Task: estimate the RPBE on rescaled r2SCAN geometries result for a free-standing 1.05 nm diameter [010] nanowire of Ni2Si (Pnma) (30 atoms/cell, cell formula Ni20Si10, 300 K, I ∥ wire axis) (remark: not checked against measurements; functionals differ widely on its moments; its moments gain little, and may vanish with more k-points).
Answer: G_ball 6.74 G₀, ballistic conductance per unit cross-sectional area 0.581 ×10¹⁵ S/m², ballistic conductance per unit area normalised by its bulk value 0.901 and CRTA conductivity divided by the bulk value at identical τ 0.579

Task: estimate the DD-PBE0 on HSE06 geometries result for the point defect Se_C in 4H-SiC (P6_3mc) (4H polytype, charge +1, spin 1/2, on the hexagonal site of C, about Cs symmetry, nucleus: Si with 4 C at 1.88 to 1.90 Å, 2.68 Å from the atom with the most spin).
Answer: spin density integrated over the atom's Voronoi cell 0.054 electrons

Q: What does HSEsol give for the (La_Hf + H_i) complex in hafnon (HfSiO4) (most stable geometry for each charge state) (remark: not checked against measurements)?
A: The lowest eigenvalue of the elastic dipole tensor in charge state 0 (positive for lattice expansion) is 24.3 eV, the P2 (q = 0), elastic dipole tensor eigenvalue with P1 ≤ P2 ≤ P3 (positive for expansion) is 27.0 eV and the elastic dipole tensor, max. principal value (q = 0, > 0 for expansion) is 32.0 eV.

Q: What does transition-state theory on RPBE with PBEsol's prefactor give for an isolated W adatom on Ta(110) with 25% Mn in the top layer (remark: not checked against measurements; the clean slab's structure differs between functionals; the added element's arrangement is assumed)?
A: The surface-diffusion hop rate per path, lowest-barrier direction, 25 °C is 4.7e-14 s⁻¹, the surface-diffusion hop rate per path, lowest-barrier direction, 100 °C is 7.2e-09 s⁻¹, the surface-diffusion hop rate per path, lowest-barrier direction, 250 °C is 0.0059 s⁻¹ and the surface-diffusion hop rate per path, lowest-barrier direction, 400 °C is 11 s⁻¹.

Q: What does ωB97M-V//ωB97X-D3(BJ) give for the gas-phase protolysis TiH(CH3)Cp2 + H2 → TiH2Cp2 + CH4 (remark: this method missed its lab check on transition metals' reaction enthalpies)?
A: The ΔH of reaction at 298 K is -45.2 kJ/mol, the Gibbs free energy of reaction at 100 °C and 1 bar is -50.2 kJ/mol, the Gibbs free energy of reaction at 200 °C and 1 bar is -50.9 kJ/mol, the Gibbs free energy of reaction at 300 °C and 1 bar is -51.1 kJ/mol and the Gibbs free energy of reaction at 400 °C and 1 bar is -51.1 kJ/mol.

Q: What does r2SCAN+rVV10//rev-vdW-DF2 give for the surface reaction CH3OH* → CH2OH* + H* over Ru(0001) at a chd coverage of 1.9 per nm² (1.59 nm² cell, chd: 1,3-cyclohexadiene) (remark: the same calculation in rev-vdW-DF2 missed its lab check on clean surfaces' barriers)?
A: The barrier height from the adsorbed reactant to the transition state is 0.87 eV and the Ea of the reverse step, with the products adsorbed apart as the reference is 1.21 eV.

Task: estimate the harmonic transition-state theory on optB88-vdW//rev-vdW-DF2 result for the dissociation of adsorbed HCOOH into adsorbed HCOO and H on Rh(211) with 1.7 preadsorbed Cp ligands per nm² (surface cell area 1.78 nm²) (remark: the same calculation in rev-vdW-DF2 missed its lab check on clean surfaces' barriers; the search may have missed a lower arrangement of the layer; any barrier to entering the layer is left out).
Answer: log10 of the reactive sticking probability at 300 °C, assuming no blocking by the layer 0.0

Q: What does HSE06 on r2SCAN geometries give for an O atom (bonded to 3 Ga at 1.87 to 2.07 Å) in amorphous Ga2O3 (defect-free, quenched sample 7) (remark: such values missed their lab check; a learned potential made the glass; the sign means little, as η is near 1)?
A: The ¹⁷O quadrupolar coupling constant C_Q is -4.81 MHz.

Q: What does r2SCAN with HSE06 band edges give for the point defect Pd_Ga in GaAl7N8 (Cm) (atomically ordered alloy) (remark: less sure for a partly filled d or f shell; the host's gap may be too narrow)?
A: The (-1/-2) CTL above the VBM is 3.71 eV and the (-1/-2) CTL below the CBM is 1.52 eV.

Q: What does LAK on r2SCAN geometries give for an In atom (bonded to 5 O; 2.58 Å from the defect) at an O vacancy with one H 2.2 Å away (charge -1; as H on metal; the missing O was bonded to 1 In, 1 Ga and 2 Zn; the metals nearest to the vacant site are Zn at 1.4 Å, Ga at 1.5 Å, Zn at 2.0 Å, In at 2.4 Å and Zn at 3.4 Å) in a-In–Ga–Zn–O with cation ratio In:Ga:Zn = 4:2:3 (remark: such values missed their lab check, which had only other elements; a learned potential made the glass; it may ionize in a larger cell; metals trap two of the electrons, and in HSE06 such forms are almost never as stable as charge +1)?
A: The ¹¹⁵In quadrupolar coupling constant C_Q is -160 MHz.

Task: estimate the RPBE on rescaled r2SCAN geometries result for F trapped at a vacancy of C in Ti2CN (I4_1/amd) (F neighboring 6 Ti, after a single N hop from its own site to one normally held by C) (remark: not checked against measurements; the lowest interstitial has a host atom off its site, which may take a high barrier to reach; in the undisturbed crystal it would dissolve less, bind to vacancies much more strongly and perhaps move faster; the lone vacancy reconstructs, with one N atom moved from its own site to a site of C).
Answer: interstitial F–vacancy binding energy without zero-point correction (positive = attractive) 4.35 eV and F–vacancy binding energy (relative to interstitial F, positive for attraction, with r2SCAN ZPE correction) 4.36 eV

Q: What does DFT (PBEsol) give for a lone Au adatom on 1.5% biaxially compressed Pt(111) (remark: the same calculation in r2SCAN+rVV10 missed its lab check on metal adatoms)?
A: The energy change on adsorbing an isolated atom on the surface (negative if bound) is -3.117 eV.